DFT results

LuTaAs2 (P63/mmc) by SevenNet-0 (machine-learned potential) => min. optical phonon freq. at Γ (imag. as negative) 48.41 cm-1
Cu2Au (Immm) by LDA => near-Fermi-level density of states (DOS, window half-width ≈ 0.2 eV) 0.276 states/eV per atom, average v_F 9.965 10⁵ m/s
Ti2NiAg (P4mm) by PBEsol => near-Fermi-level density of states (DOS, window half-width ≈ 0.2 eV) 0.626 states/eV per atom, average v_F 3.240 10⁵ m/s, arithmetic mean of the Voigt and Reuss shear moduli 58.63 GPa, Young's modulus (Voigt–Reuss–Hill average) 154.8 GPa, C11 201.0 GPa, C12 115.4 GPa
ordered In0.25Ga0.75N (Pmm2) by AM05 (remark: doubtful: the k-mesh, or the interpolation on it, may be too coarse) => mean electronic dielectric constant ε_∞ 7.098